{"formula": "vacuum-separated Hf0.5Zr0.5O2 (101) slab containing 5 cation planes and constructed from the non-centrosymmetric orthorhombic structure (space group Pca2_1)", "case": "polar axis c, Hf and Zr in alternate planes, bare", "xc": "r2SCAN+rVV10", "remark": "not checked against measurements; it may have no barrier to the lower form; only metastable", "avg. O bond length (O CN = 2, negative polar face) [Å]": 2.02, "mean Bader charge on O atoms coordinated to 2 cations on the negatively poled surface [e]": -1.27, "avg. O bond length (O CN = 3, negative polar face) [Å]": 2.11, "mean Bader charge on O atoms coordinated to 3 cations on the negatively poled surface [e]": -1.28}
{"formula": "Si", "case": "complex of substitutional silver and hydrogen at an interstitial site (Ag_Si–H_i), charge -1, spin 1/2, about Cs symmetry, nucleus: Si with 3 Si at 2.31 to 2.32 Å and 1 Ag at 2.36 Å, 4.08 Å from the atom with the most spin", "xc": "PBEsol on HSE06 geometries", "remark": "not fully relaxed; rough, as it's sensitive to the k-mesh; the isotropic part lacks core polarization", "Si-29 contact hyperfine constant [MHz]": 7.39, "²⁹Si dipolar hyperfine coupling T (A∥ = a_iso + 2T) [MHz]": -0.67}
{"formula": "a-In–Ga–Zn–O with cation ratio In:Ga:Zn = 1:3:2", "case": "O atom (neighbours Ga at 1.85 Å (which has 4 O), Ga at 1.85 Å (4 O), Zn at 2.06 Å (4 O)), defect-free, quenched sample 4, 1 eV broadening, energy scale calibrated to ZnO's measured peak", "xc": "r2SCAN with a full core hole", "remark": "such values missed their lab check; a learned potential made the glass", "X-ray absorption onset E_onset at the O K edge (0.25 Mb criterion) [eV]": 532.21, "O K-edge absorption centroid position in the 528–548 eV window [eV]": 538.63, "X-ray absorption peak energy Ep (O K edge, 1st of 3 peaks) [eV]": 534.3, "photon energy of O K-edge absorption peak 2 of 3 [eV]": 537.2, "O K-edge absorption peak energy (3rd of 3 peaks) [eV]": 544.1}
{"formula": "a-SiO2 with a surface OH coverage of 4.1 per nm²", "case": "reaction O-H* + Ru(PhEt)(Et-chd) → O-Ru(PhEt)(Et-chd·H)* (Ru(PhEt)(Et-chd) = (1-ethyl-1,4-cyclohexadiene)(ethylbenzene)ruthenium), 1.45 nm² cell", "xc": "HSE06-D3(BJ)//r2SCAN+rVV10", "remark": "r2SCAN+rVV10 missed its lab check on barriers; a higher saddle may lie on the way; a lower path may exist; an approximate top, which may be no true saddle; one patch of a glass that a learned potential made; the adsorbed and transition states count from slightly different forms of the surface; the slab has a lower form", "activation energy Ea referenced to the adsorbed state [eV]": 0.54}
{"formula": "β-Si3N4(0001) with 6.0 NH2 and 6.0 NH per nm²", "case": "band of the N-H stretch of weakly hydrogen-bonded NH bonded to two Si (mixed with the N-H stretch of hydrogen-bonded NH bonded to two Si; one mode per cell) at the reacting site after the step Mo(CO)6 → Mo(CO)5* + CO, 1.5 nm² cell", "xc": "rev-vdW-DF2", "remark": "the product may have lower forms", "bond length averaged over the stretching bonds [Å]": 1.026}
{"formula": "a-HfO2 with a surface OH coverage of 6.7 per nm²", "case": "reaction [C5H7O2]* + Ru(EtCp)2 → EtCp* + [C5H7O2]Ru(EtCp)* (Ru(EtCp)2 = bis(ethylcyclopentadienyl)ruthenium) at a full inhibitor layer of acetylacetone (enol) (bound by Hacac + OH* → C5H7O2* + H2O; 3.3 per nm²), less one molecule per cell,, 1.19 nm² cell, gas at 10 Pa", "xc": "transition-state theory on optB88-vdW//r2SCAN+rVV10", "remark": "not checked against measurements; crowded by its periodic images; from a constrained structure, not a true saddle; one patch of a glass that a learned potential made; the final products' energy is unknown; with estimated vibrations", "log10 of the net turnover frequency in s⁻¹ at 150 °C, neglecting competing reactions": -49.0, "log10 of the net turnover frequency in s⁻¹ at 250 °C, neglecting competing reactions": -40.0, "log10 of the net turnover frequency in s⁻¹ at 350 °C, neglecting competing reactions": -33.9}
{"formula": "amorphous In-Ga-Zn oxide (In:Ga:Zn = 10:1:1)", "case": "O atom (bonded to 3 In and 1 Zn at 1.96 to 2.28 Å), defect-free, quenched sample 3", "xc": "LAK on r2SCAN geometries", "remark": "such values missed their lab check; a learned potential made the glass", "C_Q (e²qQ/h) of ¹⁷O [MHz]": 3.50}
{"formula": "a-In–Ga–Zn–O with cation ratio In:Ga:Zn = 5:1:6", "case": "Zn atom (neighbours O at 1.90, 1.97, 2.00 and 2.17 Å; nearest metal Zn at 2.95 Å; 4.84 Å from the defect) at an O vacancy (charge +1; the missing O was bonded to 1 In, 1 Ga and 1 Zn; nearest metals Ga at 1.8 Å, Zn at 2.1 Å, In at 2.4 Å, Zn at 3.3 Å and Zn at 3.8 Å)", "xc": "DFT-r2SCAN", "remark": "a learned potential made the glass; it may ionize in a larger cell; this form is never the stable one in HSE06", "l = 0 component of the spin population in the atom's PAW augmentation sphere [electrons]": 0.004, "p-orbital spin population in the atom's PAW sphere [electrons]": 0.004, "d-orbital spin population in the atom's PAW sphere [electrons]": 0.002}
{"formula": "ZrO2, tetragonal, S.G. P42/nmc, cation sites 6.25% Y and 6.25% Nb", "case": "stress-free, one quasi-random Zr28Y2Nb2O64 cell", "xc": "DFT-r2SCAN", "remark": "not checked against measurements", "tr(ε∞)/3": 5.07}
{"formula": "1L-MoS2", "case": "one impact of a neutral 15 eV Ar atom, incident along the normal, on a line that passes 1.44 Å from S at the top and 1.89 Å from S at the top, slab at 0 K, at the moment of the greatest force on the projectile", "xc": "r2SCAN molecular dynamics", "remark": "one trajectory, not a mean", "force on the incident particle [eV/Å]": 12.5, "separation between the projectile and its nearest S neighbour [Å]": 2.01, "signed depth of the projectile from the uppermost host atom (positive downward) [Å]": -1.00, "kinetic energy carried by the projectile [eV]": 5.85}
{"formula": "hexagonal TaN", "sg": "P-6m2", "case": "randomly distributed substitutional O on N sites, 11.8 per 100 lattice sites, or 24% of the N sites", "xc": "DFT-PBEsol", "rms displacement u_rms of atoms from their lattice sites [Å]": 0.03, "largest principal strain against the perfect crystal at equal volume (in any cell, uncertain by up to 2 points) [%]": 1.0}
{"formula": "the gas-phase abstraction PtCl2(CO)2 + CH3 → PtCl(CO)2 + CH3Cl", "xc": "ωB97M-V//ωB97X-D3(BJ)", "Eckart tunneling correction factor for the highest transition state at 100 °C": 1.2, "Eckart tunneling correction factor for the highest transition state at 200 °C": 1.1, "Eckart tunneling correction factor for the highest transition state at 300 °C": 1.1, "Eckart tunneling correction factor for the highest transition state at 400 °C": 1.1}